Crystal	Space group	Theory	Remark	Result
F-43m GaP(110) on Cmc21 Bi2SiO5(110)	-	r2SCAN+rVV10 with HSE06 band edges	-	ΔE$_v$ (GaP relative to Bi$_2$SiO$_5$) 2.09 eV; ΔE$_c$ (GaP relative to Bi$_2$SiO$_5$) 0.564 eV
cubic cadmium selenide (110)/cubic rubidium oxide (110) heterojunction, lattice match 2	-	r2SCAN+rVV10 with HSE06 band edges	-	ΔE$_v$ (CdSe relative to Rb$_2$O) -0.675 eV; ΔE$_c$ (CdSe relative to Rb$_2$O) -2.03 eV
monoclinic copper germanium sulfide (010)/pyrochlore lanthanum zirconate (110) heterojunction	-	r2SCAN+rVV10 with HSE06 band edges	-	ΔE$_v$ (Cu$_2$GeS$_3$ relative to La$_2$Zr$_2$O$_7$) 2.20 eV; ΔE$_c$ (Cu$_2$GeS$_3$ relative to La$_2$Zr$_2$O$_7$) -2.12 eV
Hg$_x$Mg$_{1-x}$S (x = 0.4375)/gallium arsenide, pseudomorphic on Ge(110)	-	HSE06 + spin-orbit coupling	-	ΔE$_v$ (Hg$_{0.4375}$Mg$_{0.5625}$S relative to GaAs) -1.39 eV; theoretical E$_g$(Hg$_{0.4375}$Mg$_{0.5625}$S) 2.21 eV; theoretical E$_g$(GaAs) 1.31 eV
Fm-3m KBr(100) on Fm-3m CeO2(111)	-	r2SCAN+rVV10	-	work of separation 0.300 J m⁻²; shortest distance across the interface 3.03 Å; interface dipole -0.295 eV
R-3m LaCuO2(01-12) on C2/m Al2O3(100)	-	r2SCAN+rVV10 with HSE06 band edges	-	ΔE$_v$ (LaCuO$_2$ relative to Al$_2$O$_3$) 1.45 eV; ΔE$_c$ (LaCuO$_2$ relative to Al$_2$O$_3$) -1.38 eV
Fm-3m NbN(100) on Fm-3m Cs2ZrCl6(100)	-	r2SCAN+rVV10	-	shortest distance across the interface 2.71 Å; interface dipole 0.656 eV
cubic cadmium sulfide (111)B/rhombohedral alumina(0001) heterojunction, lattice match 2	-	r2SCAN+rVV10 with HSE06 band edges	-	ΔE$_v$ (CdS relative to Al$_2$O$_3$) 0.959 eV; ΔE$_c$ (CdS relative to Al$_2$O$_3$) -5.13 eV
copper(111) bonded to TiO2-terminated cubic perovskite-type barium titanate (001)	-	r2SCAN+rVV10	this method failed a lab check: a work of adhesion's change between two substrates	work of separation 1.18 J m⁻²; work of adhesion (limited to the metal's work of cohesion) 1.18 J m⁻²; wetting angle 111 °
gallium arsenide (100)–hafnium nitride interface	-	r2SCAN with HSE06 band edges	this method failed a lab check: a barrier's change between two contacts on one III–V crystal; this method failed a lab check: a barrier's change between two nitrides or other such compounds on Si or Ge	Schottky barrier height for electrons 0.946 eV; Schottky barrier height for holes 0.280 eV
MAX-phase Ti$_2$AlN(0001) on top of cubic LaZn(111)	-	r2SCAN+rVV10	-	work of separation 3.17 J m⁻²; shortest distance across the interface 2.71 Å; ΔΦ (Ti$_2$AlN relative to LaZn) 1.48 eV
fcc platinum(100) on top of B2 HoMg(100)	-	r2SCAN+rVV10	-	work of separation 5.20 J m⁻²; shortest distance across the interface 2.51 Å; ΔΦ (Pt relative to HoMg) 2.79 eV
hexagonal yttrium diboride (10$\bar{1}$0) on top of orthorhombic Cd$_2$GeAs$_4$(100), lattice match 2	-	r2SCAN+rVV10	-	shortest distance across the interface 1.98 Å; interface dipole 0.663 eV
In$_{0.4375}$Ga$_{0.5625}$As$_{0.0625}$P$_{0.9375}$/In$_x$Ga$_{1-x}$As (x = 0.0625), pseudomorphic on GaAs(001)	-	HSE06 + spin-orbit coupling	-	ΔE$_c$ (In$_{0.0625}$Ga$_{0.9375}$As relative to In$_{0.4375}$Ga$_{0.5625}$As$_{0.0625}$P$_{0.9375}$) -0.242 eV; ΔE$_v$ (In$_{0.4375}$Ga$_{0.5625}$As$_{0.0625}$P$_{0.9375}$ relative to In$_{0.0625}$Ga$_{0.9375}$As) -0.448 eV; theoretical E$_g$(In$_{0.4375}$Ga$_{0.5625}$As$_{0.0625}$P$_{0.9375}$) 1.88 eV; theoretical E$_g$(In$_{0.0625}$Ga$_{0.9375}$As) 1.19 eV
cubic ruthenium aluminide (110) on top of tetragonal bismuth oxytelluride (103)	-	r2SCAN+rVV10	this method failed a lab check: work of separation	work of separation 2.11 J m⁻²
cubic niobium-tin(100) on top of cubic cesium lead fluoride (100)	-	r2SCAN+rVV10	-	shortest distance across the interface 2.01 Å; interface dipole 0.0312 eV
orthorhombic copper cadmium germanium sulfide (010)/trigonal GST(0001) heterojunction	-	r2SCAN+rVV10 with HSE06 band edges	-	ΔE$_v$ (Cu$_2$CdGeS$_4$ relative to Ge$_2$Sb$_2$Te$_5$) -1.11 eV; ΔE$_c$ (Cu$_2$CdGeS$_4$ relative to Ge$_2$Sb$_2$Te$_5$) 0.258 eV
trigonal silicon ditelluride (0001) on top of trigonal platinum disulfide (0001)	-	r2SCAN+rVV10	-	shortest distance across the interface 3.57 Å; interface dipole -0.379 eV
strontium zirconate/La$_x$Y$_{1-x}$ScO$_3$ (x = 0.5), pseudomorphic on LaScO$_3$(001)	-	a dielectric-dependent hybrid + spin-orbit coupling	this method failed a lab check: barrier for electrons	ΔE$_c$ (La$_{0.5}$Y$_{0.5}$ScO$_3$ relative to SrZrO$_3$) 0.892 eV
CoSr on amorphous Al2O3	-	r2SCAN with HSE06 band edges	a learned potential made the glass; doubtful	Schottky barrier height for holes 5.11 eV
cubic magnesium sulfide (100)/tetragonal copper indium diselenide (103) heterojunction	-	r2SCAN+rVV10 with HSE06 band edges	-	ΔE$_v$ (MgS relative to CuInSe$_2$) -1.42 eV; ΔE$_c$ (MgS relative to CuInSe$_2$) 1.67 eV
L12 NbRh$_3$(110) on top of rhombohedral SnSb$_2$Te$_4$(0001)	-	r2SCAN+rVV10	-	shortest distance across the interface 2.62 Å; interface dipole -0.225 eV
2L-Ca$_2$CuO$_2$Br$_2$	-	r2SCAN+rVV10	this method failed a lab check: normal stiffness	interlayer normal stiffness 36.8 GPa/nm
orthorhombic zinc silicon nitride (010)/cubic argon(100) heterojunction	-	r2SCAN+rVV10 with HSE06 band edges	-	ΔE$_v$ (ZnSiN$_2$ relative to Ar) 4.22 eV; ΔE$_c$ (ZnSiN$_2$ relative to Ar) -1.32 eV
ordered Mn$_3$Ge$_{0.5}$Si$_{0.5}$	P$\bar{6}$m2	r2SCAN meta-GGA	-	mean atomic volume 13.1 A^3/atom
Al0.25Ga0.75N/Al0.0625Ga0.9375N on GaN(0001)	-	HSE06 + spin-orbit coupling	this method failed a lab check: barrier for holes	ΔE$_v$ (Al$_{0.25}$Ga$_{0.75}$N relative to Al$_{0.0625}$Ga$_{0.9375}$N) -0.127 eV
beryllium telluride (110)–ruthenium interface	-	r2SCAN meta-GGA	-	interfacial energy per unit area (γ$_{int}$) 1.76 J m⁻²
bilayer with PtSeS on top of copper tungsten sulfide	-	HSE06 with r2SCAN's spin-orbit shift	-	theoretical E$_g$(Cu$_2$WS$_4$) 2.48 eV; theoretical E$_g$(PtSeS) 2.11 eV
rhombohedral PdCoO$_2$(01$\bar{1}$2) on top of trigonal tantalum hemicarbide (01$\bar{1}$1)	-	r2SCAN+rVV10	-	work of separation 3.12 J m⁻²; shortest distance across the interface 1.97 Å; ΔΦ (PdCoO$_2$ relative to Ta$_2$C) 0.434 eV
rutile iridium oxide (100) on top of gallium selenide (0001) [P6$_3$/mmc], lattice match 2	-	r2SCAN+rVV10	-	shortest distance across the interface 2.59 Å; interface dipole 1.59 eV
tetragonal AlInAs$_2$(001) [zincblende (100)] on top of tetragonal lead tetrafluoride (001)	-	r2SCAN+rVV10	-	work of separation 2.36 J m⁻²; shortest distance across the interface 2.10 Å; interface dipole -3.49 eV
tetragonal FeNi(001) on top of cubic tantalum nitride (100)	-	r2SCAN+rVV10	-	work of separation 3.03 J m⁻²; shortest distance across the interface 2.17 Å; ΔΦ (FeNi relative to TaN) 1.39 eV